First-principles data

Compound  Symmetry  System  Theory  Remark  Result
tetragonal Ir₂LaMg₄  No. 136  (001) face, 10.0 Å film  r2SCAN+rVV10  doubtful: it includes the strain energy of another functional's geometry  surface energy 1.41 J/m2
monoclinic SnCuNi₄  No. 12  -  DFT (PBEsol)  -  volume 11.9 Å³/atom
hexagonal Al₃Pd₂Y  No. 191  neutral point defect V(Pd), 54-atom cell  r2SCAN meta-GGA  -  mean outward shift of the defect site's first shell of neighbours -0.035 Å; largest shift of a host atom 0.041 Å
tetragonal Ga₂Ni₂Ca  No. 129  (100) face, 6.2 Å film  WC  -  work function 3.60 eV
tetragonal Ru₂LaGeP  No. 107  -  r2SCAN meta-GGA  -  calculated band gap 0.00 eV
orthorhombic AlZr₃C  No. 63  point defect Hf(Zr) (15-fold site), 1 in 18  r2SCAN+SOC  -  density of states within about 0.4 eV of the Fermi level 0.634 states/eV per atom
monoclinic ordered Sc₀.₅Al₀.₅N  No. 10  neutral point defect V(N) (site 2 of 4), 48-atom cell, from the pure elements  r2SCAN meta-GGA  -  formation energy 4.30 eV
trigonal ordered In₀.₂₅Ga₀.₇₅Te₀.₂₅Se₀.₇₅  No. 156  point defect Cl(Se) (site 2 of 3), 1 in 12  r2SCAN+rVV10  doubtful: it includes the strain energy of another functional's geometry  substitution energy 0.69 eV
rhombohedral Ti₆CSb  No. 148  point defect Bi(Sb), 1 in 4  HSE06 hybrid DFT  -  density of states within about 0.4 eV of the Fermi level 0.435 states/eV per atom
La2FeIn8  P4/mmm  K substituting for La, 1 in 8  r2SCAN meta-GGA  not the ground state  density of states within about 0.4 eV of the Fermi level 0.498 states/eV per atom; spin polarisation near the Fermi level -11.08 %; largest spin moment on one atom 2.626 μB
rhombohedral Bi₆AuPd  No. 148  -  PET-OMAD-S (machine-learned potential)  -  shear modulus (Hill average) 9.97 GPa; Young's modulus (Hill average) 28.34 GPa; elastic constant C11 82.72 GPa; elastic constant C12 60.43 GPa; elastic constant C13 54.03 GPa; elastic constant C33 57.51 GPa
orthorhombic NiZr₃O  No. 63  -  r2SCAN meta-GGA  -  density of states within about 0.4 eV of the Fermi level 0.664 states/eV per atom